Computed values

The band of the torsion of OH bonded to Si (one mode per cell) at the reacting site after the step O-Si(SiCl3)Cl2* + H2O → O-Si(SiCl3)Cl(OH)* + HCl (earlier: Si2Cl6 binds at O-H and loses Cl as HCl; SiCl3 = trichlorosilyl) on amorphous InGaZnO4 with 6.9 OH per nm² (1.2 nm² cell) was studied in r2SCAN+rVV10 (remark: not checked against measurements; one small patch, and a learned potential made the glass; the product may have lower forms), where its infrared intensity (per cell, field normal to the surface) equals 4.3 km/mol.
Iron replacing silicon in 3C-silicon carbide (net magnetization 4 μB (q = 0), 5 μB (q = -1)) was studied in HSE06 + one-dimensional multiphonon theory (remark: other routes probably dominate; such values missed their lab check badly, and real capture can be far faster), where its direct multiphonon capture cross-section at 300 K (electron capture at charge 0) equals 7.4e-20 cm², its direct multiphonon capture cross-section at 150 K (electron capture at charge 0) equals 6.5e-20 cm², its direct multiphonon capture cross-section at 450 K (electron capture at charge 0) equals 1.3e-19 cm², its direct multiphonon capture coefficient at 300 K (electron capture at charge 0) equals 1.5e-12 cm³/s and its activation energy of the capture cross-section near 300 K (electron capture at charge 0) equals 0.02 eV.
Manganese replacing gallium in cubic gallium arsenide (charge 0, spin 2, about C3v symmetry, nucleus: Ga with 4 As at 2.43 to 2.46 Å, 4.04 Å from the atom with the most spin, mean of 6 alike) was studied in PBEsol on HSE06 geometries (remark: the isotropic part lacks core polarization), where its isotropic ⁶⁹Ga hyperfine coupling a equals 22.4 MHz and its axial ⁶⁹Ga hyperfine coupling b (A∥ = a + 2b) equals 0.91 MHz.
An O atom (bonded to 3 Ga; 3.84 Å from the defect) at an O vacancy (charge 0; the missing O was bonded to 2 Ga and 1 Zn; nearest metals Ga at 1.4 Å, Ga at 1.7 Å, Zn at 2.1 Å, Ga at 3.5 Å and Ga at 3.8 Å) in non-crystalline Ga-Zn oxide of metal composition Ga:Zn = 2:1 was studied in HSE06 on r2SCAN geometries (remark: such values missed their lab check; a learned potential made the glass), where its quadrupole coupling C_Q of ¹⁷O equals 6.33 MHz.
The etch step (*Si)GeBr3 + H(g) → *Si• + GeHBr3(g) (H• breaking the last Ge-Si back bond, from the Ge side) on Si(111) with one H on each top Si atom (1.15 nm² surface cell) was studied in r2SCAN+rVV10 (remark: this method missed its lab check on barriers; semilocal DFT tends to lower or remove radicals' barriers), where its activation barrier (from the adsorbed state) equals 0.22 eV and its transition-state energy (relative to the separated reactants) equals 0.16 eV.
Within DFT-r2SCAN, Ca on Ga's site next to a vacancy of Ga in wurtzite GaN [P63mc] (net spin 2 μB at charge -2 and 1 μB at charge -3) (remark: one charge is never the lowest (negative U); the pair isn't bound at some charges; such values missed their lab check) is found to have an emission width at 0 K (hole capture at charge -3) of 0.31 eV.
a single Ti atom adsorbed at a close-packed step of Al(100) was studied in r2SCAN+rVV10 (remark: the adatom is metastable, as it's lower once it enters or rearranges the surface), where its energy at the step's foot relative to the terrace equals -0.562 eV.
Within DD-r2SCAN, C on N's site next to Sc on Al's site in wurtzite AlN [P63mc] (in its lowest form at each charge) (remark: its two charges lie on unlike sites or axes; not checked against measurements) is found to have a transition level above valence band (+3/0) of 0.87 eV, a pressure coefficient of the transition level's height above the valence band (+3/0) of -8 meV/GPa and a pressure coefficient of the transition level's depth below the conduction band (+3/0) of 52 meV/GPa.
Within RPBE//rev-vdW-DF2, the reaction Ti(CH3)2Cp2* + H* → Ti(CH3)Cp2* + CH4* on Si-terminated TiSi(210) (axes b < c < a) (remark: this method puts whole depositions too far uphill) is found to have a reaction energy (each species adsorbed separately) of -0.65 eV.
Nitrogen replacing oxygen in monoclinic zirconium dioxide (at the O site with 3 Zr neighbors (average distance 2.09 Å), spin moment 0 μB in the +3 charge state and 1 μB in the +2 charge state, with the +2 charge state in a metastable structure) was studied in DD-r2SCAN (remark: one charge is never the lowest (negative U); the spin is unsure; a lower electronic state was found; the carrier changes its orbital on the way; one vibration describes it poorly; such barriers missed their lab check, and real ones can be far lower), where its Marcus capture barrier (electron capture at charge +3) equals 0.14 eV.
Within PBEsol with a finer k-mesh on r2SCAN+rVV10 geometries, an orthorhombic (Pca2_1) ZrO<sub>2</sub>(001) ferroelectric capacitor with Ti-terminated TiN(111) electrodes at zero bias (8 cation planes thick, rock-salt TiN strained to fit the film, abrupt single-domain model, polarization counted from cubic fluorite, with 1 O added for each outermost cation at its top interface, at the bottom electrode) (remark: the same calculation in r2SCAN+rVV10 missed its lab check; includes any change in the interface's bonding) is found to have a change in the electron barrier on polarization switching (pointing away from the electrode minus toward it) of 0.30 eV.
Within DD-PBE0 on r2SCAN+rVV10 geometries, the 8-formula-unit perovskite BaZrO<sub>3</sub> cell containing 2 Ta in place of Zr and 1 vacant Ba site (lowest-energy configuration found, relaxed to zero stress, space group R-3m) (remark: not checked against measurements) is found to have a calculated band gap of 4.81 eV.